r2SCAN meta-GGA run on hexagonal Fe₃NiP₂ (101̄0) surface [P6̄2m] finished: surface energy γ = 1.83 J/m2
r2SCAN meta-GGA run on CrAlGe [F222] finished: largest atomic magnetic moment = 2.75 Bohr magnetons, net magnetization = 0.14 T, abs(P(EF)) = 34 %; vs expt.: CrAlGe (TiSi2 type, orthorhombic, Fddd): saturation moment per atom 0.138 μB (5 K, Arrott plot)
the RPA on formation and cohesion (on r²SCAN's orbitals) run on tetragonal palladium oxide finished: RPA atomization energy per atom = 3.58 eV atom⁻¹, RPA formation energy = -0.56 eV atom⁻¹; vs expt.: cohesive energy 741 kJ/mol (heats of formation), formation enthalpy -112.55 kJ/mol (298 K)
r²SCAN+rVV10 run on tetragonal strontium disulfide (SrS₂) [I4/mcm], (1 1 2) surface plane finished: VBM depth below vacuum = 3.96 eV